First-principles data

crystal  space group  functional  me* [m₀]
LaLu7Si8O28  P1, no. 1  PBEsol  0.45